DFT results

Au2GaAlSe4 (space group I-4) by r²SCAN+rVV10 -> hole mass (in the ab plane) 0.79 m_e, hole mass (along c) 0.20 m_e
Sr12Pd6In (space group Im-3) by r²SCAN -> nearest neighbours (Pd–Pd) 2.67 Å, nearest neighbours (Sr–Pd) 3.02 Å, nearest neighbours (Sr–In) 3.92 Å
RhPdZnIn (space group F-43m) by r²SCAN -> wavelength (dip in reflectance) 700 nm, reflectance (dip in reflectance) 52 %
RbNaB2Br8 (space group R-3) by r²SCAN + SOC -> valence spin splitting 0.00 meV, valence spin splitting coefficient α 0.00 eV Å, conduction spin splitting 0.00 meV, conduction spin splitting coefficient α 0.00 eV Å